According to r2SCAN, barium cobalt sulfide (BaCo4S4) (space group Cmmm, orthorhombic) (remark: the magnetic order is undecided) has a largest atomic magnetic moment of 2.19 Bohr magnetons, a volume magnetization μ_0M of 0.00 T, an abs((N_↑ − N_↓)/(N_↑ + N_↓)) at E_F of 0.0 % and an energy by which FM order is favored over the best competing order of -3 meV per magnetic atom. At the r2SCAN level, lanthanum manganese boride (LaMn2B2) (space group I4/mmm, tetragonal) shows an energy by which FM order is favored over the best competing order of 36 meV per magnetic atom. According to r2SCAN+U, Mn3Pr4GeO12 (space group P-1, triclinic) has a formation energy of -2.93 eV atom⁻¹. According to GW (G0W0@r2SCAN), Fr2KYCl6 (space group Fm-3m) has a computed E_gap of 8.06 eV. According to r2SCAN linear response, Monte Carlo, strontium rhenium oxide (SrReO3) (space group Pm-3m, cubic) has a linear-response Néel temperature T_N of 1162 K. According to PBE, EuCl2 (space group Pnma) has a formation energy of -2.41 eV atom⁻¹. Experiment gives it a formation enthalpy of -824 kJ/mol (298 K). According to r2SCAN, Na2AuH3 (space group R-3m) has a computed minimum direct energy gap of 2.02 eV. According to r2SCAN, strontium thorium arsenide (SrThAs2) (space group I41/amd, tetragonal) has a ρ of 6.65 g/cc, an E_compound − E_competing phases of 33 meV atom⁻¹ and a cohesive energy E_c of 4.95 eV atom⁻¹. At the HSE06 level, TiO2 (titanium dioxide) (space group Fd-3m, cubic) shows a computed E_gap of 5.00 eV. As measured, TiO2 (TiO2(B)) has a band gap of 3.0 eV (n-type). According to PBE, MgNd2SiO6 (space group P21/c, monoclinic) (remark: 4f levels left out) has a computed minimum direct energy gap of 4.38 eV. At the r2SCAN level, intermetallic LiPt2 (space group P63/mmc, hexagonal) shows a computed E_gap of 0.00 eV. At the r2SCAN level, Ni3Sb4O6F6 (space group I-43m, cubic) shows a CBM spin splitting of 0.00 eV. At the PBEsol+DMFT at 600 K, paramagnetic level, lithium nickel gallium oxide (Li2NiGaO4) (space group P-1, triclinic) (double counting: following, kelvin: 600) shows a PM-phase electronic gap within DMFT of 0.3 eV, a maximum single-axis long-lived local moment of the paramagnetic phase from DMFT of 1.0 Bohr magnetons and a highest DMFT-calculated instantaneous local moment along the quantization axis of 1.35 Bohr magnetons. According to r2SCAN, SrGe2 (space group Pnma) has a ρ of 4.76 g/cc, an E_compound − E_competing phases of 16 meV atom⁻¹ and a cohesive energy E_c of 3.74 eV atom⁻¹. According to r2SCAN+U, copper cobalt fluoride (CuCoF6) (space group C2/m, monoclinic) has a ρ of 4.05 g/cc. According to r2SCAN, Li7B4AsO12 (space group P2, monoclinic) has an average volume per atom of 8.2 Å³ per atom.